First-principles data

CoPt2Ni3 (P3m1, trigonal) was studied in hybrid DFT (HSE06), where its calculated band gap equals 0.0 eV. the In3PSb2(010) surface (Cm, monoclinic) (20.1 Å thin film) was studied in hybrid DFT (HSE06), where its IP equals 4.9 eV. Within N12, the Ti_Hf defect in Hf2Zn (I4/mmm, tetragonal) (1 in every 18 substituted) is found to have a substitutional energy of 0.2 eV. the ordered GeSe0.5Te0.5(010) surface (Cm, monoclinic) (10.1 Å thin film) was studied in DFT-PBEsol, where its γ_surf equals 0.4 J/m^2. Within r2SCAN+SOC, a neutral N vacancy (site 1 of 4) in Ta3W3C2N4 (P3m1) (48-atom cell) is found to have a DOS within ~0.4 eV of E_F of 0.206 states/eV per atom. Within hybrid DFT (HSE06), the (110) surface of Pd4Te (P-421c) (7.6 Å film) (remark: doubtful: it includes the strain energy of another functional's geometry) is found to have a γ_surf of 1.2 J/m^2. Within DFT (r2SCAN), the Zr3C2N(10-10) surface (P-3m1, trigonal) (11.4 Å thin film) is found to have a DOS within ~0.2 eV of E_F of 0.388 states/eV per atom. Within mBEEF, the V5Au(100) surface (Cmmm, orthorhombic) (8.7 Å thin film) (remark: doubtful: it includes the strain energy of another functional's geometry) is found to have a γ_surf of 2.5 J/m^2. SbSe2 (R-3m, rhombohedral) was studied in r2SCAN-L (remark: doubtful: it includes the strain energy of another functional's geometry), where its E_f equals -0.2 eV atom⁻¹. the Fe2Al(110) surface (I41/amd, tetragonal) (3.8 Å thin film) was studied in PBEsol+DMFT, where its largest persistent d-electron local moment in the paramagnet equals 2.442 μB and its largest equal-time local magnetic moment of any d shell equals 2.697 μB. A neutral Xe interstitial in W2N (P63/mmc) (24-atom cell) was studied in HISS, where its DOS within ~0.4 eV of E_F equals 0.251 states/eV per atom. InAl3P2As2 (P1, triclinic) was studied in hybrid DFT (HSE06), where its calculated widest band gap in the vicinity of the Fermi level equals 1.666 eV and its calculated energy of the lowest unoccupied state relative to the highest occupied state equals 1.666 eV. The Sb_Si defect in YCuSi (Pmmm, orthorhombic) (1 in every 8 substituted) was studied in DFT (r2SCAN), where its DOS within ~0.4 eV of E_F equals 0.442 states/eV per atom. ZrFe3B2 (P6/mmm, hexagonal) was studied in MACE-MPA-0 (machine-learned potential), where its E_f equals -0.5 eV atom⁻¹. the NiAgBi2(10-10) surface (P-3m1, trigonal) (11.1 Å thin film) was studied in DFT (LDA), where its work function equals 4.2 eV. the Nb4V2Mo3(0001) surface (P-3m1, trigonal) (16.3 Å thin film) was studied in r2SCAN+SOC, where its γ_surf equals 3.0 J/m^2.